First-principles data

MgSnSb$_{2}$ (I-42d, No. 122), temperature: 900, bands: hse06, carriers: electrons, doping: 19 by strained cells' stresses (r²SCAN) => longitudinal (P-wave) modulus fed into AMSET 65 GPa